a (001)-oriented orthorhombic Ca<sub>2</sub>ScO<sub>3</sub> surface in Immm (14.8 Å thick film) was studied in DFT-HSE06 (remark: doubtful: it includes the strain energy of another functional's geometry), where its surface energy γ equals 0.5 J m-2. Within r2SCAN+D4, the (11-20) surface of InGa3P3As in R3m (4.0 Å film) is found to have a calculated band gap of 2.1 eV.